With LDA on r2SCAN+rVV10 geometries, we obtain for a shorted capacitor of polar (Pca21) ZrO2 (001) between Ti-ended TiN(111) electrodes (8 cation planes thick, rock-salt TiN strained to fit the film, abrupt single-domain model, polarization counted from cubic fluorite, with 1/2 N added for each outermost cation at its top interface) (remark: not checked against measurements; a band edge is near the Fermi level in r2SCAN+rVV10, so carriers may spill into the film; electrons in the film probably pin an interface's barrier) a difference between the polarities in the two interfaces' mean electron barrier (polarized up minus down) of 0.07 eV.

Calculations on (001)-oriented polar orthorhombic Hf0.5Zr0.5O2 (space group Pca2_1) between short-circuited titanium-terminated TiN(111) electrodes (8 cation planes thick, ordered alloy, rock-salt TiN strained to fit the film, single domain, polarization counted from cubic fluorite, with Si in place of all the outermost cations at its top interface) with r2SCAN+rVV10 (remark: not checked against measurements; an interface reacted) yield a difference between the polarities in the two interfaces' mean electron barrier (polarized up minus down) of -0.31 eV, an energy difference between the polarities (polarized up minus down) of -0.03 J/m² and a voltage on the top electrode that makes both polarities equally stable (to first order) of 0.04 V.

Calculations on the short-circuited Ru(0001)/Pca2_1-ZrO2(111)/Ru(0001) heterostructure (6 cation planes thick, hcp Ru strained to fit the film, abrupt single-domain model, polarization counted from cubic fluorite, with 1/2 F added for each outermost cation at its top interface) with LDA on r2SCAN+rVV10 geometries (remark: not checked against measurements; rough, as the potential in the film isn't linear) yield a difference between the polarities in the two interfaces' mean electron barrier (polarized up minus down) of 0.04 eV.

With LDA on r2SCAN+rVV10 geometries, we obtain for the short-circuited Ru(0001)/Pca2_1-Hf0.5Zr0.5O2(111)/Ru(0001) heterostructure (6 cation planes thick, ordered alloy, hcp Ru strained to fit the film, abrupt single-domain model, polarization counted from cubic fluorite, with Nb in place of the metal of the electrode's first plane at its top interface) (remark: not checked against measurements) a difference between the polarities in the two interfaces' mean electron barrier (polarized up minus down) of 0.00 eV and an energy difference between the polarities (polarized up minus down) of 0.19 J/m².

Calculations on a wurtzite-phase Al0.67Sc0.33N(0001) layer between two molybdenum (110) contacts held at the same potential (8 cation planes thick, ordered alloy with zigzag chains of the rarer cation, bcc Mo strained to fit the film, abrupt single-domain model, with 1/3 N removed and 1/3 O added for each outermost cation at its top interface) with PBEsol on r2SCAN+rVV10 geometries (remark: not checked against measurements) yield a difference between the polarities in the two interfaces' mean electron barrier (polarized up minus down) of -0.29 eV and an energy difference between the polarities (polarized up minus down) of -0.29 J/m².

With TASK on r2SCAN+rVV10 geometries, we obtain for a shorted capacitor of wurtzite Al0.67Sc0.33N (0001) on Mo(110) and under W(110) (8 cation planes thick, ordered alloy with zigzag chains of the rarer cation, bcc Mo and bcc W strained to fit the film, abrupt single-domain model) (remark: not checked against measurements) a difference between the polarities in the two interfaces' mean electron barrier (polarized up minus down) of 0.12 eV.

With PBEsol on r2SCAN+rVV10 geometries, we obtain for a wurtzite-phase Al0.67Sc0.33N(0001) layer between two tungsten (110) contacts held at the same potential (8 cation planes thick, ordered alloy with zigzag chains of the rarer cation, bcc W strained to fit the film, abrupt single-domain model, with 1 N added for each outermost cation at its top interface) (remark: not checked against measurements; an electrode reconstructed) a difference between the polarities in the two interfaces' mean electron barrier (polarized up minus down) of -0.31 eV and an energy difference between the polarities (polarized up minus down) of -2.43 J/m².

With LDA on r2SCAN+rVV10 geometries, we obtain for the short-circuited Mo(110)/Pca2_1-ZrO2(001)/Mo(110) heterostructure (8 cation planes thick, bcc Mo strained to fit the film, abrupt single-domain model, polarization counted from cubic fluorite, with 1/2 F added for each outermost cation at its top interface) (remark: not checked against measurements) a difference between the polarities in the two interfaces' mean electron barrier (polarized up minus down) of 0.05 eV and an energy difference between the polarities (polarized up minus down) of -0.10 J/m².